Relaxed structures from a DFT study of Fe on Ge's site in GeO2 (P42/mnm)

They can include metastable forms and reference structures, such as a clean host or a free molecule. Learned potentials proposed many of the starting structures, and made any amorphous part.

A periodic cell (FeGe47O96, charge -1, net moment 5 μB), relaxed in HSE06:
144
Lattice="0 8.8233 8.6103 8.8233 0 -8.6103 0 8.8233 -8.6103" pbc="T T T"
O 7.462 7.462 -14.347
O 7.972 5.269 -12.917
O 5.269 7.972 -12.917
O 7.969 9.677 -12.902
Ge 6.618 11.029 -12.912
Ge 8.819 4.412 -11.482
O 7.47 7.47 -11.478
Ge 4.412 8.819 -11.482
O 5.765 10.173 -11.478
O 7.473 11.882 -11.478
O 5.268 12.378 -10.052
O 7.967 5.269 -10.044
Ge 6.617 6.617 -10.046
O 5.268 7.967 -10.044
O 3.569 9.677 -10.05
O 7.969 9.677 -10.043
Ge 6.615 11.032 -10.044
O 7.969 14.078 -10.05
O 7.473 3.056 -8.61
Ge 4.412 4.412 -8.61
Ge 8.819 4.405 -8.61
O 5.765 5.765 -8.61
O 3.056 7.473 -8.61
O 7.471 7.471 -8.61
Ge 4.405 8.819 -8.61
O 5.764 10.174 -8.61
O 7.473 11.882 -8.61
Ge 6.633 2.19 -7.164
O 5.267 3.556 -7.176
O 3.556 5.267 -7.176
O 7.967 5.268 -7.177
Ge 2.19 6.633 -7.164
Ge 6.617 6.617 -7.175
O 5.268 7.967 -7.177
O 3.569 9.677 -7.171
O 7.969 9.677 -7.178
Ge 2.214 11.038 -7.182
Ge 6.615 11.032 -7.176
O 5.268 12.378 -7.169
O 7.969 14.078 -7.171
Ge 6.609 15.432 -7.182
O 7.942 0.882 -7.093
O 0.882 7.942 -7.093
O 5.739 1.368 -5.725
O 3.059 3.059 -5.737
O 7.456 3.084 -5.725
Ge 4.412 4.412 -5.743
Ge 8.819 4.412 -5.739
O 1.368 5.739 -5.725
O 5.765 5.764 -5.737
O 3.084 7.456 -5.725
O 7.47 7.47 -5.743
Ge 0 8.823 -5.741
Ge 4.412 8.819 -5.739
O 1.361 10.185 -5.737
O 5.765 10.173 -5.742
O 3.063 11.887 -5.742
O 7.473 11.882 -5.742
Ge 4.412 13.235 -5.74
O 5.76 14.583 -5.741
Ge 2.204 2.204 -4.301
O 5.264 3.559 -4.302
O 3.559 5.264 -4.302
O 7.972 5.269 -4.303
Ge 2.206 6.618 -4.302
Ge 6.619 6.619 -4.301
O 0.854 7.969 -4.292
O 5.269 7.972 -4.303
O 3.554 9.674 -4.307
O 7.969 9.677 -4.319
Ge 2.204 11.028 -4.31
Ge 6.618 11.029 -4.309
O 0.851 12.378 -4.307
O 5.264 12.383 -4.308
O 3.559 14.087 -4.308
Ge 6.619 15.442 -4.31
O 3.063 3.063 -2.869
Ge 4.412 4.412 -2.871
O 1.35 5.765 -2.868
O 5.76 5.76 -2.869
O 3.058 7.473 -2.868
O 7.462 7.462 -2.873
Ge 0 8.823 -2.868
Ge 4.411 8.828 -2.871
O 1.353 10.177 -2.868
O 5.739 10.191 -2.885
O 3.059 11.882 -2.873
O 7.456 11.907 -2.885
Ge 0.005 13.234 -2.871
Ge 4.412 13.235 -2.868
O 1.368 14.562 -2.885
O 5.764 14.588 -2.873
O 3.084 16.279 -2.885
O 7.942 9.705 -1.518
O 0.882 16.765 -1.518
Ge 2.214 2.214 -1.429
O 0.854 3.569 -1.44
O 3.555 5.268 -1.441
Ge 2.208 6.615 -1.434
Ge 6.609 6.609 -1.429
O 0.854 7.969 -1.432
O 5.255 7.969 -1.44
O 3.555 9.68 -1.434
Ge 2.206 11.03 -1.436
Ge 6.633 11.013 -1.447
O 0.856 12.378 -1.434
O 5.267 12.38 -1.435
O 3.556 14.09 -1.435
Ge 2.19 15.456 -1.447
Fe 0 0 0
O 1.406 1.406 0
O 3.089 3.089 0
Ge 4.412 4.412 0
O 5.735 5.735 0
O 1.351 5.764 0
O 7.418 7.418 0
O 3.059 7.473 0
Ge 0 8.823 0
Ge 4.419 8.828 0
O 1.352 10.175 0
O 5.767 10.173 0
O 3.059 11.882 0
Ge 0.004 13.242 0
O 1.35 14.59 0
O 0.854 3.569 1.44
O 3.555 5.268 1.441
Ge 2.208 6.615 1.434
O 0.854 7.969 1.432
O 5.255 7.969 1.44
O 3.555 9.68 1.434
Ge 2.206 11.03 1.436
O 0.856 12.378 1.434
O 1.35 5.765 2.868
O 3.058 7.473 2.868
Ge 0 8.823 2.868
Ge 4.411 8.828 2.871
O 1.353 10.177 2.868
Ge 0.005 13.234 2.871
Ge 2.206 6.618 4.302
O 0.854 7.969 4.292
O 3.554 9.674 4.307
O 0.851 12.378 4.307
Ge 0 8.823 5.741
O 1.361 10.185 5.737

A periodic cell (FeGe47O96, net moment 2 μB), relaxed in HSE06:
144
Lattice="0 8.8233 8.6103 8.8233 0 -8.6103 0 8.8233 -8.6103" pbc="T T T"
O 7.47 7.47 -14.351
O 7.968 5.265 -12.916
Ge 6.616 6.619 -12.916
O 5.266 7.969 -12.915
O 7.97 9.676 -12.916
O 7.47 7.47 -11.48
Ge 4.405 8.817 -11.484
O 5.762 10.174 -11.481
O 7.473 11.884 -11.481
O 7.968 5.264 -10.046
Ge 6.616 6.617 -10.045
O 5.261 7.966 -10.046
O 3.554 9.673 -10.046
O 7.969 9.677 -10.047
Ge 6.617 11.029 -10.048
O 5.266 12.381 -10.047
O 7.974 14.092 -10.046
Ge 8.821 0.002 -8.609
O 7.471 3.06 -8.609
Ge 4.414 4.41 -8.609
O 5.765 5.763 -8.609
O 3.059 7.471 -8.61
O 7.47 7.472 -8.611
Ge 4.411 8.822 -8.611
Ge 8.821 8.825 -8.612
O 5.764 10.175 -8.611
O 7.471 11.883 -8.611
Ge 4.414 13.233 -8.612
O 7.969 0.854 -7.174
Ge 6.617 2.206 -7.172
O 5.266 3.558 -7.174
O 3.558 5.265 -7.175
O 7.974 5.269 -7.174
Ge 2.206 6.617 -7.177
Ge 6.619 6.618 -7.175
O 0.853 7.97 -7.175
O 5.267 7.971 -7.174
O 3.559 9.679 -7.174
O 7.969 9.677 -7.174
Ge 2.206 11.03 -7.175
Ge 6.617 11.029 -7.176
O 5.266 12.381 -7.174
O 7.968 14.088 -7.174
Ge 6.616 15.441 -7.175
O 5.762 1.351 -5.74
O 3.058 3.059 -5.74
O 7.473 3.061 -5.74
Ge 4.411 4.412 -5.74
O 1.352 5.764 -5.74
O 5.765 5.765 -5.74
O 3.059 7.471 -5.74
O 7.476 7.469 -5.739
Ge 0 8.823 -5.74
Ge 4.411 8.823 -5.74
O 1.353 10.176 -5.74
O 5.765 10.177 -5.737
O 3.058 11.887 -5.739
O 7.47 11.882 -5.737
Ge 4.404 13.243 -5.745
O 5.759 14.589 -5.739
O 3.558 0.854 -4.305
Ge 2.207 2.204 -4.305
Ge 6.617 2.206 -4.305
O 0.854 3.557 -4.305
O 5.265 3.559 -4.305
O 3.557 5.266 -4.305
O 7.969 5.266 -4.305
Ge 2.206 6.617 -4.305
Ge 6.619 6.616 -4.305
O 0.854 7.969 -4.305
O 5.267 7.97 -4.305
O 3.558 9.678 -4.305
O 7.984 9.662 -4.305
Ge 2.205 11.031 -4.305
Ge 6.617 11.029 -4.305
O 0.854 12.381 -4.305
O 5.251 12.396 -4.305
O 3.534 14.113 -4.305
O 3.058 3.059 -2.87
Ge 0.001 4.412 -2.871
Ge 4.411 4.412 -2.87
O 1.352 5.764 -2.87
O 5.765 5.765 -2.87
O 3.059 7.471 -2.87
O 7.476 7.469 -2.871
Ge 0 8.823 -2.87
Ge 4.411 8.823 -2.871
O 1.353 10.176 -2.87
O 5.765 10.177 -2.874
O 3.058 11.887 -2.871
O 7.47 11.882 -2.874
Ge 0.007 13.242 -2.874
Ge 4.404 13.243 -2.866
O 1.36 14.595 -2.874
O 5.759 14.589 -2.871
O 3.052 16.287 -2.874
Ge 2.206 2.205 -1.435
O 0.853 3.556 -1.436
O 3.558 5.265 -1.436
Ge 2.206 6.617 -1.433
Ge 6.619 6.618 -1.435
O 0.853 7.97 -1.436
O 5.267 7.971 -1.436
O 3.559 9.679 -1.436
O 7.969 9.677 -1.436
Ge 2.206 11.03 -1.435
Ge 6.617 11.029 -1.434
O 0.857 12.385 -1.436
O 5.266 12.381 -1.436
O 3.559 14.088 -1.431
Ge 2.206 15.441 -1.441
O 0.853 16.794 -1.431
O 1.351 1.354 0.001
O 3.061 3.058 -0.001
Ge 0.001 4.413 0
O 1.352 5.764 0
O 5.765 5.763 -0.001
O 3.059 7.471 0
O 7.47 7.472 0.001
Ge 4.411 8.822 0
O 1.351 10.177 -0.001
O 5.764 10.175 0.001
O 3.061 11.881 0.001
Ge 0.001 13.236 0
O 1.352 14.587 0
O 0.857 3.562 1.436
O 3.559 5.264 1.431
Ge 2.206 6.617 1.441
O 0.853 7.97 1.431
O 5.261 7.966 1.436
O 3.554 9.673 1.436
Ge 2.206 11.028 1.435
O 0.853 12.38 1.436
Ge 0.007 4.418 2.874
O 1.36 5.771 2.874
O 3.052 7.463 2.874
Ge 0.008 8.815 2.866
Ge 4.405 8.817 2.874
O 1.354 10.171 2.871
Ge 0.001 13.236 2.871
Fe 2.206 6.617 4.305
O 0.878 7.945 4.305
Ge 0.008 8.815 5.745
O 1.354 10.171 5.739

A periodic cell (FeGe47O96, charge +1, net moment 3 μB), relaxed in HSE06:
144
Lattice="0 8.8233 8.6103 8.8233 0 -8.6103 0 8.8233 -8.6103" pbc="T T T"
O 7.467 7.47 -14.351
Ge 6.621 6.614 -12.916
O 5.267 7.974 -12.916
O 7.967 9.68 -12.916
O 7.467 7.47 -11.48
Ge 4.439 8.851 -11.487
O 5.769 10.18 -11.479
O 7.466 11.878 -11.479
Ge 8.796 13.207 -11.487
O 5.251 7.961 -10.055
O 3.55 9.663 -10.055
O 7.984 14.097 -10.055
O 7.968 5.263 -10.045
Ge 6.619 6.614 -10.046
O 7.968 9.678 -10.048
Ge 6.617 11.029 -10.037
O 5.267 12.38 -10.048
O 7.472 3.061 -8.61
Ge 4.411 4.412 -8.603
O 5.765 5.763 -8.609
O 3.06 7.472 -8.61
O 7.47 7.472 -8.611
Ge 0 8.823 -8.603
Ge 4.411 8.823 -8.611
O 5.763 10.174 -8.611
O 7.472 11.884 -8.611
O 7.968 0.855 -7.173
Ge 6.617 2.206 -7.183
O 5.267 3.557 -7.173
O 3.558 5.266 -7.174
O 7.984 5.274 -7.166
Ge 2.206 6.618 -7.168
Ge 6.616 6.621 -7.175
O 0.854 7.969 -7.174
O 5.267 7.972 -7.175
O 3.56 9.679 -7.175
O 7.972 9.674 -7.18
Ge 2.209 11.028 -7.175
Ge 6.617 11.029 -7.174
O 5.263 12.384 -7.18
O 7.968 14.087 -7.176
Ge 6.619 15.437 -7.175
Ge 4.412 13.235 -5.754
O 5.769 1.357 -5.742
O 3.058 3.056 -5.741
O 7.466 3.055 -5.742
Ge 4.412 4.412 -5.738
Ge 8.796 4.384 -5.734
O 1.352 5.763 -5.739
O 5.767 5.765 -5.741
O 3.06 7.472 -5.739
O 7.48 7.47 -5.738
Ge 0 8.823 -5.738
Ge 4.41 8.822 -5.74
O 1.353 10.179 -5.741
O 5.766 10.178 -5.736
O 3.058 11.892 -5.738
O 7.469 11.88 -5.736
O 5.754 14.588 -5.738
O 3.563 0.856 -4.305
Ge 2.202 2.21 -4.305
Ge 6.617 2.206 -4.305
O 5.268 3.555 -4.305
O 3.559 5.264 -4.305
O 7.968 5.261 -4.305
Ge 2.206 6.618 -4.305
Ge 6.614 6.621 -4.305
O 0.852 7.971 -4.305
O 5.268 7.972 -4.305
O 3.56 9.679 -4.305
O 7.99 9.656 -4.305
Ge 2.21 11.025 -4.305
Ge 6.617 11.029 -4.305
O 0.849 12.379 -4.305
O 5.245 12.402 -4.305
O 3.531 14.116 -4.305
O 7.967 14.086 -4.305
O 3.058 3.056 -2.87
Ge 0.001 4.413 -2.87
Ge 4.412 4.412 -2.872
O 1.352 5.763 -2.871
O 5.767 5.765 -2.87
O 3.06 7.472 -2.871
O 7.48 7.47 -2.872
Ge 0 8.823 -2.872
Ge 4.41 8.822 -2.87
O 1.353 10.179 -2.87
O 5.766 10.178 -2.874
O 3.058 11.892 -2.872
O 7.469 11.88 -2.874
Ge 4.412 13.235 -2.857
O 1.367 14.603 -2.904
O 5.754 14.588 -2.872
O 3.044 16.279 -2.904
Ge 2.202 2.207 -1.436
O 0.852 3.556 -1.435
O 3.558 5.266 -1.437
Ge 2.206 6.618 -1.442
Ge 6.616 6.621 -1.436
O 0.854 7.969 -1.437
O 5.267 7.972 -1.435
O 3.56 9.679 -1.435
O 7.972 9.674 -1.43
Ge 2.209 11.028 -1.436
Ge 6.618 11.029 -1.436
O 0.862 12.396 -1.445
O 5.263 12.384 -1.43
O 3.55 14.097 -1.437
Ge 2.206 15.441 -1.418
O 0.862 16.785 -1.437
O 1.352 1.353 0.001
O 3.06 3.059 -0.001
Ge 0.001 4.412 0
Ge 4.412 4.412 -0.008
O 1.352 5.763 -0.001
O 5.765 5.763 -0.001
O 3.06 7.472 -0.001
O 7.47 7.472 0.001
Ge 0 8.823 -0.008
Ge 4.411 8.823 0
O 1.352 10.176 -0.001
O 5.763 10.174 0
O 3.06 11.882 0.001
Ge 0.001 13.236 0
O 1.352 14.587 0.001
O 0.862 3.572 1.445
O 3.55 5.273 1.437
Ge 2.206 6.618 1.418
O 0.862 7.961 1.437
O 5.251 7.962 1.444
O 3.55 9.663 1.444
Ge 2.202 11.03 1.436
O 0.852 12.38 1.435
O 1.368 5.779 2.904
O 3.044 7.456 2.903
Ge 0 8.824 2.856
Ge 4.439 8.851 2.877
O 1.353 10.166 2.872
Ge 0.001 13.236 2.87
Fe 2.206 6.617 4.305
O 0.881 7.943 4.305
O 0.851 12.379 4.305
O 1.353 10.166 5.738
Ge 0 8.824 5.754

A periodic cell (FeGe47O96, net moment 2 μB), relaxed in HSE06:
144
Lattice="0 8.8233 8.6103 8.8233 0 -8.6103 0 8.8233 -8.6103" pbc="T T T"
O 7.47 7.47 -14.352
Ge 6.616 6.619 -12.916
O 5.266 7.97 -12.916
O 7.97 9.676 -12.916
O 7.47 7.47 -11.481
Ge 4.405 8.817 -11.485
O 5.762 10.174 -11.482
O 7.473 11.884 -11.482
O 7.968 5.264 -10.047
Ge 6.616 6.617 -10.046
O 5.261 7.966 -10.047
O 3.554 9.673 -10.047
O 7.969 9.678 -10.048
Ge 6.617 11.029 -10.049
O 5.266 12.381 -10.048
O 7.974 14.092 -10.047
Ge 8.821 0.002 -8.61
O 7.471 3.06 -8.61
Ge 4.414 4.41 -8.61
O 5.765 5.763 -8.61
O 3.059 7.471 -8.611
O 7.469 7.472 -8.612
Ge 4.411 8.822 -8.612
Ge 8.821 8.825 -8.613
O 5.764 10.175 -8.612
O 7.471 11.883 -8.612
O 7.969 0.854 -7.175
Ge 6.617 2.206 -7.173
O 5.266 3.558 -7.175
O 3.558 5.265 -7.176
O 7.974 5.269 -7.175
Ge 2.206 6.618 -7.178
Ge 6.619 6.618 -7.176
O 0.853 7.97 -7.176
O 5.267 7.971 -7.175
O 3.559 9.679 -7.175
O 7.969 9.677 -7.175
Ge 2.206 11.03 -7.176
Ge 6.617 11.029 -7.177
O 5.266 12.381 -7.175
O 7.968 14.088 -7.175
Ge 6.616 15.441 -7.176
O 5.762 1.351 -5.741
O 3.058 3.059 -5.741
O 7.473 3.061 -5.741
Ge 4.411 4.412 -5.741
O 1.352 5.764 -5.741
O 5.765 5.765 -5.741
O 3.059 7.471 -5.741
O 7.476 7.47 -5.74
Ge 0 8.823 -5.741
Ge 4.411 8.823 -5.741
O 1.353 10.176 -5.741
O 5.765 10.177 -5.738
O 3.058 11.887 -5.74
O 7.47 11.882 -5.738
Ge 4.404 13.243 -5.745
O 5.759 14.589 -5.74
O 3.558 0.854 -4.306
Ge 2.207 2.204 -4.306
Ge 6.617 2.206 -4.306
O 5.265 3.559 -4.306
O 3.557 5.266 -4.306
O 7.969 5.266 -4.306
Ge 2.206 6.618 -4.306
Ge 6.619 6.616 -4.306
O 0.854 7.969 -4.306
O 5.267 7.97 -4.306
O 3.558 9.678 -4.306
O 7.984 9.662 -4.306
Ge 2.205 11.031 -4.306
Ge 6.617 11.029 -4.306
O 0.854 12.381 -4.306
O 5.251 12.396 -4.306
O 3.534 14.113 -4.306
O 7.968 14.089 -4.306
O 3.058 3.059 -2.871
Ge 0.001 4.413 -2.872
Ge 4.411 4.412 -2.871
O 1.352 5.764 -2.871
O 5.765 5.765 -2.871
O 3.059 7.471 -2.871
O 7.475 7.47 -2.872
Ge 0 8.823 -2.871
Ge 4.411 8.823 -2.872
O 1.353 10.176 -2.871
O 5.765 10.177 -2.874
O 3.058 11.887 -2.872
O 7.47 11.882 -2.874
Ge 0.007 13.242 -2.875
Ge 4.404 13.243 -2.867
O 1.36 14.595 -2.875
O 5.759 14.589 -2.872
O 3.052 16.287 -2.875
Ge 2.206 2.205 -1.436
O 0.853 3.556 -1.437
O 3.558 5.265 -1.436
Ge 2.206 6.618 -1.434
Ge 6.619 6.618 -1.436
O 0.853 7.97 -1.436
O 5.267 7.971 -1.437
O 3.559 9.679 -1.437
O 7.969 9.677 -1.437
Ge 2.206 11.03 -1.436
Ge 6.617 11.029 -1.435
O 0.857 12.385 -1.437
O 5.266 12.381 -1.437
O 3.559 14.088 -1.432
Ge 2.206 15.441 -1.442
O 0.853 16.794 -1.432
O 1.351 1.354 0
O 3.061 3.058 -0.002
Ge 0.001 4.413 -0.001
Ge 4.414 4.41 -0.002
O 1.352 5.764 -0.001
O 5.765 5.763 -0.002
O 3.059 7.471 -0.001
O 7.469 7.472 0
Ge 4.411 8.822 -0.001
O 1.351 10.177 -0.002
O 5.763 10.175 0
O 3.061 11.881 0
Ge 0.001 13.236 -0.001
O 1.352 14.588 -0.001
O 0.857 3.562 1.435
O 3.559 5.265 1.43
Ge 2.206 6.618 1.44
O 0.853 7.971 1.43
O 5.261 7.966 1.435
O 3.554 9.673 1.435
Ge 2.206 11.028 1.434
O 0.853 12.38 1.435
Ge 0.007 4.418 2.873
O 1.36 5.771 2.873
O 3.052 7.464 2.873
Ge 0.008 8.816 2.865
Ge 4.405 8.817 2.873
O 1.354 10.171 2.87
Ge 0.001 13.236 2.87
Fe 2.206 6.618 4.304
O 0.878 7.945 4.304
O 0.854 12.38 4.304
Ge 0.008 8.816 5.744
O 1.354 10.171 5.738

A periodic cell (FeGe47O96, net moment 4 μB), relaxed in HSE06:
144
Lattice="0 8.8233 8.6103 8.8233 0 -8.6103 0 8.8233 -8.6103" pbc="T T T"
O 7.471 7.471 -14.359
Ge 6.621 6.62 -12.92
O 7.97 9.676 -12.919
O 7.472 7.471 -11.483
Ge 4.416 8.825 -11.481
O 5.769 10.172 -11.486
O 7.475 11.878 -11.486
Ge 8.821 13.231 -11.481
O 5.269 12.378 -10.056
O 7.967 5.266 -10.046
Ge 6.617 6.617 -10.047
O 5.267 7.966 -10.046
O 3.57 9.681 -10.049
O 7.97 9.677 -10.047
Ge 6.616 11.031 -10.048
O 7.966 14.076 -10.049
O 7.47 3.061 -8.612
Ge 4.412 4.412 -8.612
O 5.762 5.762 -8.611
O 3.061 7.47 -8.611
O 7.471 7.47 -8.611
Ge 4.415 8.827 -8.612
O 5.767 10.175 -8.612
O 7.472 11.879 -8.612
Ge 8.819 13.231 -8.611
O 7.975 0.849 -7.186
Ge 6.608 2.216 -7.18
O 5.264 3.559 -7.176
O 3.56 5.264 -7.176
O 7.967 5.267 -7.177
Ge 2.216 6.607 -7.18
Ge 6.617 6.617 -7.176
O 0.85 7.974 -7.186
O 5.267 7.966 -7.177
O 3.57 9.681 -7.174
O 7.97 9.677 -7.176
Ge 2.22 11.043 -7.184
Ge 6.616 11.031 -7.175
O 5.269 12.378 -7.167
O 7.966 14.076 -7.174
Ge 6.604 15.426 -7.184
O 5.769 1.348 -5.747
O 3.06 3.059 -5.74
O 7.475 3.054 -5.747
Ge 4.412 4.411 -5.738
O 1.348 5.769 -5.747
O 5.764 5.764 -5.74
O 3.054 7.475 -5.747
O 7.472 7.472 -5.74
Ge 0 8.823 -5.738
Ge 4.416 8.825 -5.742
O 1.353 10.175 -5.748
O 5.769 10.172 -5.737
O 3.061 11.883 -5.739
O 7.475 11.877 -5.737
Ge 4.412 13.235 -5.741
Ge 8.821 13.231 -5.742
O 5.763 14.586 -5.739
O 3.56 0.855 -4.306
Ge 6.619 2.204 -4.309
O 0.855 3.559 -4.306
O 5.267 3.556 -4.309
O 3.557 5.267 -4.309
O 7.969 5.264 -4.306
Ge 2.205 6.619 -4.309
Ge 6.62 6.62 -4.303
O 0.853 7.97 -4.309
O 5.264 7.968 -4.306
O 3.56 9.678 -4.307
O 7.97 9.676 -4.304
Ge 2.203 11.026 -4.309
Ge 6.619 11.028 -4.304
O 0.855 12.382 -4.307
O 5.267 12.38 -4.304
O 3.557 14.09 -4.304
O 7.969 14.087 -4.307
O 5.264 16.792 -4.307
O 3.061 3.06 -2.874
Ge 0.002 4.415 -2.871
Ge 4.412 4.412 -2.871
O 1.349 5.769 -2.876
O 5.763 5.763 -2.874
O 3.055 7.474 -2.876
O 7.471 7.471 -2.864
Ge 0 8.823 -2.869
Ge 4.408 8.821 -2.871
O 1.352 10.175 -2.873
O 5.769 10.171 -2.866
O 3.06 11.883 -2.873
O 7.475 11.877 -2.866
Ge 4.412 13.235 -2.875
O 1.349 14.592 -2.866
O 5.764 14.587 -2.873
O 3.055 16.298 -2.866
Ge 2.22 2.22 -1.428
O 0.858 3.57 -1.439
O 3.555 5.268 -1.446
Ge 2.208 6.616 -1.438
Ge 6.604 6.603 -1.428
O 0.854 7.969 -1.437
O 5.253 7.965 -1.439
O 3.557 9.68 -1.436
O 7.974 9.672 -1.427
Ge 2.206 11.029 -1.437
Ge 6.607 11.039 -1.432
O 0.857 12.38 -1.436
O 5.264 12.383 -1.437
O 3.56 14.087 -1.437
Ge 2.216 15.431 -1.432
O 0.849 16.797 -1.427
Fe 0 0 -0.001
O 1.409 1.409 -0.001
O 3.091 3.09 -0.001
Ge 0.004 4.415 -0.001
Ge 4.412 4.411 -0.001
O 5.733 5.733 -0.001
O 1.352 5.767 -0.001
O 7.415 7.415 -0.001
O 3.056 7.471 -0.001
Ge 0 8.823 -0.001
Ge 4.408 8.819 -0.001
O 1.353 10.176 -0.001
O 5.762 10.176 -0.001
O 3.062 11.885 -0.001
O 1.353 14.585 -0.001
O 0.858 3.57 1.436
O 3.555 5.268 1.443
Ge 2.208 6.616 1.436
O 0.854 7.969 1.434
O 5.253 7.965 1.436
O 3.557 9.68 1.434
Ge 2.206 11.029 1.435
O 0.857 12.38 1.434
Ge 0.002 4.415 2.868
O 1.349 5.769 2.873
O 3.055 7.474 2.873
Ge 0 8.823 2.867
Ge 4.408 8.821 2.868
O 1.352 10.175 2.871
Ge 2.205 6.619 4.307
O 0.853 7.97 4.306
Ge 2.203 11.026 4.307
Ge 0 8.823 5.735
O 1.352 10.176 5.746

A periodic cell (FeGe47O96, charge -1, net moment 5 μB), relaxed in HSE06:
144
Lattice="0 8.8233 8.6103 8.8233 0 -8.6103 0 8.8233 -8.6103" pbc="T T T"
O 7.475 7.474 -14.351
O 7.973 5.268 -12.916
O 7.971 9.676 -12.916
Ge 8.821 4.41 -11.48
O 7.475 7.474 -11.482
Ge 4.39 8.801 -11.48
O 5.761 10.172 -11.483
O 7.474 11.886 -11.483
Ge 6.617 11.029 -10.053
O 7.975 5.27 -10.043
Ge 6.62 6.62 -10.046
O 5.274 7.973 -10.042
O 3.561 9.686 -10.042
O 7.971 9.676 -10.044
O 5.264 12.382 -10.044
O 7.961 14.085 -10.042
O 7.471 3.06 -8.608
O 5.765 5.763 -8.612
O 3.058 7.47 -8.611
O 7.47 7.472 -8.611
Ge 4.409 8.821 -8.613
O 5.764 10.175 -8.614
O 7.471 11.883 -8.614
O 7.971 0.853 -7.179
Ge 6.617 2.206 -7.17
O 5.264 3.559 -7.179
O 3.558 5.265 -7.177
O 7.961 5.262 -7.181
Ge 2.206 6.618 -7.181
Ge 6.615 6.615 -7.176
O 0.854 7.97 -7.177
O 5.26 7.965 -7.179
O 3.553 9.672 -7.179
O 7.964 9.682 -7.177
Ge 2.204 11.027 -7.176
Ge 6.617 11.029 -7.179
O 5.27 12.376 -7.177
O 7.975 14.093 -7.179
Ge 6.62 15.443 -7.176
O 5.759 10.171 -5.753
O 7.476 11.888 -5.753
O 5.761 1.349 -5.74
O 3.062 3.064 -5.74
O 7.474 3.063 -5.74
Ge 4.412 4.411 -5.742
O 1.353 5.764 -5.742
O 5.76 5.761 -5.74
O 3.059 7.471 -5.742
O 7.453 7.476 -5.746
Ge 0 8.824 -5.742
Ge 4.414 8.825 -5.743
Ge 8.811 8.836 -5.731
O 1.349 10.171 -5.74
O 3.064 11.864 -5.746
Ge 4.424 13.222 -5.731
Ge 8.821 13.233 -5.743
O 5.782 14.583 -5.746
Ge 6.617 2.206 -4.306
O 0.856 3.562 -4.306
O 5.264 3.559 -4.306
O 3.557 5.267 -4.306
O 7.968 5.268 -4.306
Ge 2.206 6.618 -4.306
Ge 6.621 6.617 -4.306
O 0.855 7.968 -4.306
O 5.261 7.967 -4.306
O 3.556 9.673 -4.306
O 7.93 9.717 -4.306
Ge 2.205 11.032 -4.306
Ge 6.617 11.029 -4.306
O 5.305 12.342 -4.306
O 0.856 12.38 -4.306
O 3.629 14.018 -4.306
Ge 6.614 15.442 -4.306
O 5.267 16.79 -4.306
O 3.062 3.064 -2.872
Ge 4.412 4.411 -2.87
O 1.353 5.764 -2.87
O 5.76 5.761 -2.872
O 3.059 7.471 -2.87
O 7.453 7.476 -2.866
Ge 0 8.824 -2.87
Ge 4.414 8.825 -2.869
Ge 8.811 8.836 -2.881
O 1.349 10.171 -2.872
O 5.759 10.171 -2.859
O 3.064 11.864 -2.866
O 7.476 11.887 -2.859
Ge 4.424 13.222 -2.881
Ge 0.022 13.257 -2.87
O 5.782 14.583 -2.866
O 1.345 14.58 -2.844
O 3.066 16.301 -2.844
Ge 2.206 15.441 -1.455
Ge 2.208 2.208 -1.436
O 0.858 3.563 -1.433
O 3.558 5.265 -1.435
Ge 2.206 6.617 -1.43
Ge 6.615 6.615 -1.436
O 0.854 7.97 -1.435
O 5.26 7.965 -1.433
O 3.553 9.672 -1.433
O 7.964 9.682 -1.435
Ge 2.204 11.027 -1.436
Ge 6.617 11.029 -1.432
O 0.85 12.373 -1.431
O 5.27 12.376 -1.435
O 3.568 14.079 -1.438
O 0.844 16.803 -1.438
O 1.352 1.353 -0.001
O 3.06 3.059 0
Ge 0.002 4.414 0.001
Ge 4.41 4.413 0.005
O 1.354 5.765 0
O 5.765 5.763 0
O 3.058 7.47 0
O 7.47 7.472 -0.001
Ge 0.002 8.822 0.005
Ge 4.409 8.821 0.001
O 1.351 10.177 0
O 5.764 10.175 0.002
O 3.06 11.882 -0.001
Ge 0.002 13.237 -0.003
Ge 4.41 13.237 -0.007
O 1.354 14.589 -0.001
O 0.85 3.549 1.43
O 3.568 5.255 1.436
O 0.844 7.98 1.436
O 5.274 7.973 1.43
O 3.561 9.686 1.43
Ge 2.208 11.031 1.434
O 0.858 12.386 1.431
Ge 2.206 6.617 1.453
O 1.345 5.757 2.842
O 3.066 7.478 2.842
Ge 0.022 4.434 2.868
Ge 4.39 8.801 2.869
O 1.348 10.194 2.864
Fe 2.206 6.617 4.304
O 0.783 8.041 4.304
O 3.555 9.678 4.304
Ge 2.207 11.026 4.304
O 1.348 10.194 5.744
Ge 0.002 8.822 8.604
